Simulation summary

- a-Al2O3/a-InGaZn4O7 stack, In atom (bonded to 5 O at 2.07 to 2.25 Å; bonded to the added O; 0.6 Å into the amorphous InGaZn4O7 from the interface) at interstitial O (charge -2; 2.2 Å into the amorphous InGaZn4O7 from the interface) in a stack: HSE06 hybrid DFT (remark: one small model of the interface; includes a wider rearrangement of the stack) q_IAO(In) in the ground state 1.24 e
- model 2 of an amorphous SiO2 film on amorphous InGaZnO4, In atom (bonded to 5 O at 2.08 to 2.17 Å; 5.2 Å from the defect's centre; 1.2 Å into the amorphous InGaZnO4 from the interface) at an O vacancy with added H (charge +3; 2.4 Å into the amorphous InGaZnO4 from the interface) in a stack: HSE06 hybrid DFT (remark: one small model of the interface; includes a wider rearrangement of the stack; an unsure alignment; atoms move off their sites; the passivant doesn't stay bonded at the defect) q_IAO(In) in the ground state 1.27 e
- a-Al2O3/a-InGaZnO4 stack, In atom (bonded to 5 O at 2.07 to 2.37 Å and 1 N at 2.29 Å; bonded to the added N; 0.5 Å into the amorphous Al2O3 from the interface) at an O vacancy with added N (charge +5; 1.8 Å into the amorphous Al2O3 from the interface) in a stack: HSE06 hybrid DFT (remark: one small model of the interface; includes a wider rearrangement of the stack; an unsure alignment; atoms move off their sites) q_IAO(In) in the ground state 1.28 e